Simulation summary

* CuAl2 (I4/mcm), Ga on Cu's site: PBEsol (remark: not checked against measurements) formation energy relative to that of Ga's most stable site (extreme Cu-rich limit, where a native defect costs no energy) 1.09 eV, formation energy relative to that of Ga's most stable site (extreme Al-rich limit, where a native defect costs no energy) 0.00 eV, formation energy relative to that of Ga's most stable site (chemical potentials midway between their two extremes) 0.42 eV
* MoSi₂ (I4/mmm), Ga_Si defect: RPBE (remark: not checked against measurements) formation energy relative to that of Ga's most stable site (extreme Mo-rich limit, where a native defect costs no energy) 0.00 eV, formation energy relative to that of Ga's most stable site (extreme Si-rich limit, where a native defect costs no energy) 0.81 eV, formation energy relative to that of Ga's most stable site (chemical potentials midway between their two extremes) 0.00 eV
* RuAl (Pm-3m), Ga on Al's site: r²SCAN (remark: not checked against measurements) formation energy relative to that of Ga's most stable site (extreme Ru-rich limit, where a native defect costs no energy) 0.00 eV, formation energy relative to that of Ga's most stable site (extreme Al-rich limit, where a native defect costs no energy) 0.40 eV, formation energy relative to that of Ga's most stable site (chemical potentials midway between their two extremes) 0.00 eV
* Al₃Sc (Pm3̄m), Ga_Sc defect: RPBE (remark: not checked against measurements) formation energy relative to that of Ga's most stable site (extreme Al-rich limit, where a native defect costs no energy) 0.20 eV, formation energy relative to that of Ga's most stable site (extreme Sc-rich limit, where a native defect costs no energy) 3.17 eV, formation energy relative to that of Ga's most stable site (chemical potentials midway between their two extremes) 1.69 eV
* NiSi (Pnma), Ga_Si defect: PBEsol (remark: not checked against measurements) formation energy relative to that of Ga's most stable site (extreme Ni-rich limit, where a native defect costs no energy) 0.00 eV, formation energy relative to that of Ga's most stable site (extreme Si-rich limit, where a native defect costs no energy) 0.34 eV, formation energy relative to that of Ga's most stable site (chemical potentials midway between their two extremes) 0.00 eV
* CoSi (P213), Ga on Si's site: PBEsol (remark: not checked against measurements) formation energy relative to that of Ga's most stable site (extreme Co-rich limit, where a native defect costs no energy) 0.00 eV, formation energy relative to that of Ga's most stable site (extreme Si-rich limit, where a native defect costs no energy) 0.00 eV, formation energy relative to that of Ga's most stable site (chemical potentials midway between their two extremes) 0.00 eV
* TiSi2 (Fddd), Ga on Si's site, with a the shortest axis and c the longest: PBEsol (remark: not checked against measurements) formation energy relative to that of Ga's most stable site (extreme Ti-rich limit, where a native defect costs no energy) 0.00 eV, formation energy relative to that of Ga's most stable site (extreme Si-rich limit, where a native defect costs no energy) 1.08 eV, formation energy relative to that of Ga's most stable site (chemical potentials midway between their two extremes) 0.00 eV